We ran ωB97M-V/SMD//B3LYP-D4 with 12 explicit outer waters on the aqueous species Cu(NO₂)(H₂O)₅⁺ (octahedral, doublet, ligand bound by 1 N; ligand, in any protonation state: nitrite) and found that its total intrinsic atomic orbital charge on the outer waters is 0.39 e.
We ran ωB97M-V/SMD//B3LYP-D4 with 12 explicit outer waters on aqueous-phase [Cd(NO₃)(OH)(H₂O)₄] (octahedral, singlet, ligand bound by 1 O; ligand, in any protonation state: nitrate) (remark: a species may have a lower form) and found that its total intrinsic atomic orbital charge on the outer waters is 0.01 e.
We ran ωB97M-V/SMD//B3LYP-D4 with 12 explicit outer waters on [Cu(C₂H₃N₃)₂(H₂O)₃]²⁺ dissolved in water (square pyramidal, doublet, ligand bound by 2 ring N, protonated at ring N ×2; ligand, in any protonation state: 1,2,4-triazole) and found that its total intrinsic atomic orbital charge on the outer waters is 0.40 e.
When [SiO(H₂SiO₄)(H₃SiO₄)(OH)]²⁻ in aqueous solution (tetrahedral, singlet, ligand bound by 2 O, protonated at O ×5; ligand, in any protonation state: silicate) is calculated with ωB97M-V/SMD//B3LYP-D4 with 12 explicit outer waters, the total intrinsic atomic orbital charge on the outer waters is -0.30 e.
We ran ωB97M-V/SMD//B3LYP-D4 with 12 explicit outer waters on [Sn(C₂H₈NO)(OH)(H₂O)₂]²⁺ dissolved in water (seesaw, singlet, ligand bound by 1 alcohol OH, protonated at amine N and coordinated alcohol O; ligand, in any protonation state: ethanolamine) and found that its total intrinsic atomic orbital charge on the outer waters is 0.45 e.
We ran ωB97M-V/SMD//B3LYP-D4 with 12 explicit outer waters on [In(C₃H₃NS)(H₂O)₅]³⁺ in aqueous solution (octahedral, singlet, ligand bound by 1 ring N; ligand, in any protonation state: thiazole) and found that its total intrinsic atomic orbital charge on the outer waters is 0.76 e.
When aqueous [Cu(C2H3O2)(OH)]⁻ (linear, singlet, ligand bound by 1 carboxyl O; ligand, in any protonation state: acetate) is calculated with ωB97M-V/SMD//B3LYP-D4 with 12 explicit outer waters, the total intrinsic atomic orbital charge on the outer waters is -0.41 e.
We ran ωB97M-V/SMD//B3LYP-D4 with 12 explicit outer waters on aqueous [FeF3(H2O)3]⁻ (octahedral, quintet) and found that its total intrinsic atomic orbital charge on the outer waters is -0.23 e.
We ran ωB97M-V/SMD//B3LYP-D4 with 12 explicit outer waters on [In(C₃H₇NO₂)(OH)(H₂O)₄]²⁺ dissolved in water (octahedral, singlet, ligand bound by 1 carboxyl O, protonated at amine N; ligand, in any protonation state: β-alaninate) and found that its total intrinsic atomic orbital charge on the outer waters is 0.43 e.